Computed values

| Formula | Symmetry | Case | Method | Remark | Result |
|---|---|---|---|---|---|
| alpha-Al2O3 | - | oxygen-site fluorine paired with hydrogen in an interstitial position, spin magnetic moments of 1 and 0 μB in charge states +3 and +2, respectively, metastable in charge state +3 | DD-r²SCAN | the pair isn't bound at some charges; such values missed their lab check | lattice relaxation energy in charge state +3, starting from the relaxed structure of charge state +2 1.60 eV; Huang–Rhys factor in charge state +3, starting from the geometry of charge state +2 24; accepting-mode phonon energy ħΩ for charge state +3, along the +3/+2 configuration coordinate 60 meV; lattice relaxation energy in charge state +2, starting from the relaxed structure of charge state +3 1.73 eV; Huang–Rhys factor in charge state +2, starting from the geometry of charge state +3 24; accepting-mode phonon energy ħΩ for charge state +2, along the +3/+2 configuration coordinate 65 meV |
| InGaZnO4 (amorphous, 6.9 surface OH per nm²) | - | surface O atom (bonded to Ga and In, and to Al of the adsorbate; 1.2 Å below the adsorbate-free surface's top heavy atom) beside the adsorbed product of the step O-H* + O-AlEt2* → (O)2AlEt* + C2H6 (earlier: AlEt3 monomer binds at O-H and loses Et as C2H6), at a coverage of 0.86/nm² | r²SCAN+rVV10 | one small patch, and a learned potential made the glass; the surface is metastable, as it has a lower form; the product may have lower forms | length of the O–Ga bond 1.82 Å; length of the O–In bond 2.11 Å; surface–adsorbate O–Al bond length 1.87 Å |
| orthorhombic P | Cmce | black phosphorus structure, a < c < b, uniaxial tension along [010], other stresses relaxed | r²SCAN+rVV10 | not checked against measurements; in r2SCAN+rVV10 an instability sets in before the peak | ε_eng at peak tensile stress 12.5 % |
| reaction Si2H6* → 2 SiH3* on Ni/Si-terminated NiSi(111) precovered with 1.9 (EtCp) per nm² | - | 1.54 nm² surface supercell | harmonic transition-state theory on RPBE//rev-vdW-DF2 | the barrier may be far too high, as the top wasn't joined to the reactant; no saddle, as the path falls straight to the products | base-10 logarithm of the per-site reverse rate constant in s⁻¹ at 300 °C and unit coverages -8.3 |
| silicon vacancy close to the Si(001)/Si2N2O interface | - | 0.9 Å into the Si from interface 2, at a site bonded to 1 N + 1 O + 2 Si, Fermi level at the VBM of Si, against Si | HSE | one site in one model; the carrier is trapped on other atoms nearby; not checked against measurements | ΔHf (q = -1) 3.48 eV |
| clean monoclinic HfO2(-111) surface | - | band of the C-H stretch of CH3 bonded to N (the lower in wavenumber of 2 such; one mode per cell) at the reacting site after the step SiMe2(NMe2)2 → SiMe2(NMe2)* + NMe2*, 1.3 nm² supercell | r²SCAN+rVV10 | the product may have lower forms | mean bond distance of the stretching bonds 1.093 Å; Cartesian spring constant between the bonded atoms along the internuclear axis 29.8 eV/Å² |
| the gas-phase dissociative ionization e⁻ + RuH(iPr-amd)(CO)2 → RuH(iPr-amd)(CO)⁺ + CO + 2 e⁻ | - | iPr-amd: N,N'-diisopropylacetamidinato | ωB97M-V//ωB97X-D3(BJ) | not checked against measurements | thermochemical threshold Eth(0 K) 8.70 eV |
| amorphous-phase Ga2O3 | - | O atom (bonded to 3 Ga; 2.87 Å from the defect) at an O vacancy with one H 3.0 Å away (charge -1; as H on metal; the missing O was bonded to 3 Ga; the metals nearest to the vacant site are Ga at 1.5 Å, Ga at 1.8 Å, Ga at 2.3 Å, Ga at 3.2 Å and Ga at 3.5 Å) | HSE06 on r²SCAN geometries | such values missed their lab check; a learned potential made the glass; metals trap two of the electrons | ¹⁷O NMR quadrupolar coupling parameter C_Q 4.37 MHz |
| missing O atom near the interface of Al2O3 on In0.5Ga0.5As(001) terminated by cations | - | 1.0 Å into the amorphous Al2O3 from interface 1, the upper cation-terminated (001) face of In0.5Ga0.5As against Al2O3, total charge 0, reaction: the O vacancy + H2 → 2 H on its cations | r²SCAN+rVV10 + transition-state theory with a kT/h prefactor | one path at one site in one model; not checked against measurements | log10 of the forward rate constant (s⁻¹) from the ZPE-corrected barrier at 125 °C 9.5; log10 of the forward rate constant (s⁻¹) from the ZPE-corrected barrier at 400 °C 11.1; log10 of the backward rate constant in s⁻¹, including ZPE correction, at 125 °C -7.3; log10 of the backward rate constant in s⁻¹, including ZPE correction, at 400 °C 1.2 |
| HF2⁻ attack on Si(OH)F2-OH in aqueous solution with Si–O bond cleavage | - | associative pathway, 3 additional explicit waters, etchant concentration 1 mol/L | LC-ωPBE-D3(BJ)/SMD//B3LYP-D4 | this method missed its lab check | ΔGRC relative to isolated reactants (T = 25 °C) 3.4 kJ mol⁻¹; relative free energy ΔG of the adduct IM1 at 25 °C (separated reactants taken as zero) -1.3 kJ mol⁻¹; ΔG(TS2, 2 H transfers) vs. separated reactants at 25 °C 21.3 kJ mol⁻¹; G(INT2, adduct) − G(separated reactants) at 25 °C 15.0 kJ mol⁻¹; Gibbs free energy change for forming the third intermediate (adduct) from the isolated reactants at 25 °C 15.3 kJ mol⁻¹ |
| Si-I | - | substitutional gold atom paired with sodium in an interstitial position, global-minimum configuration found for each charge state | r²SCAN | - | minimum principal component of the elastic dipole tensor, charge state -1, Fermi level at the valence band maximum (positive for expansion) 5.0 eV; middle of the three eigenvalues of the elastic dipole P, charge state q = -1, Fermi level pinned at the VBM, P > 0 for expansion 12.6 eV; elastic dipole tensor, max. principal value (q = -1, EF at VBM, > 0 for expansion) 13.8 eV |
| a-SiO2 on a-InGaZnO4 | - | Si atom (bonded to 3 O at 1.61 to 1.65 Å and 1 S at 2.13 Å; bonded to the added S; 0.2 Å into the amorphous SiO2 from the interface) at an O vacancy with added S (charge 0; 0.7 Å into the amorphous InGaZnO4 from the interface) in a stack | HSE06 ΔSCF | atoms' shifts narrowly missed their lab check; one small model of the interface; the frozen core made Si's shifts 12% too large in test molecules | core-level shift (CLS) of Si 2p from its mean binding energy inside the pristine (defect-free) amorphous SiO2 -0.73 eV |